DFT results

r²SCAN+U predicts that MnFeTi2O6 (space group P1) has a heat capacity per unit mass at constant volume and 298 K of 0.632 J/(g K). r²SCAN+rVV10 predicts that CdZnTeSe (space group I212121) has a heat capacity per unit mass at constant volume and 298 K of 0.250 J/(g K). r²SCAN+U predicts that Y2MgMnO6 (space group P21/c) has a heat capacity per unit mass at constant volume and 298 K of 0.532 J/(g K). r²SCAN+rVV10 gives Mg(H2PO4)2·2H2O (space group P21/c) a heat capacity per unit mass at constant volume and 298 K of 1.00 J/(g K). r2SCAN gives hexagonal lithium potassium sulfate a heat capacity per unit mass at constant volume and 298 K of 0.833 J/(g K). r2SCAN gives PrBi2O4Cl (space group P4/mmm) a heat capacity per unit mass at constant volume and 298 K of 0.261 J/(g K). r2SCAN predicts that RbGdO2 (space group R-3m) has a heat capacity per unit mass at constant volume and 298 K of 0.322 J/(g K). r2SCAN gives Zn4P6ON12 (space group I-43m) a heat capacity per unit mass at constant volume and 298 K of 0.535 J/(g K). r2SCAN gives β-platinum dioxide a heat capacity per unit mass at constant volume and 298 K of 0.230 J/(g K). r²SCAN+rVV10 gives Ba4Ga2Te2S5 (space group P4/mbm) a heat capacity per unit mass at constant volume and 298 K of 0.278 J/(g K). r²SCAN+rVV10 gives K2MgZr2Se6 (space group C2/m) a heat capacity per unit mass at constant volume and 298 K of 0.346 J/(g K). r2SCAN predicts that thortveitite-type thulium disilicate has a heat capacity per unit mass at constant volume and 298 K of 0.370 J/(g K). r2SCAN gives Nd4Cu2O7 (space group C2/m) a heat capacity per unit mass at constant volume and 298 K of 0.334 J/(g K). r²SCAN+U gives MgCo2V2O8 (space group C2/m) a heat capacity per unit mass at constant volume and 298 K of 0.641 J/(g K). r²SCAN+rVV10 gives Al2Se2S (space group Imm2) a heat capacity per unit mass at constant volume and 298 K of 0.447 J/(g K). r²SCAN+U predicts that garnet-type Na3Li3Fe2F12 has a heat capacity per unit mass at constant volume and 298 K of 0.964 J/(g K).